* ScBN2 (P3m1, #156), at the lattice parameters of AlBN2: rev-vdW-DF2 calculated smallest direct gap 1.704 eV